| Compound | Space group | Method | Compression modulus [GPa] |
|---|---|---|---|
| La2N | R-3m | r2SCAN+D4 | 48 |
| Zr3Ta3N | Fd-3m | DFT (r2SCAN) | 160 |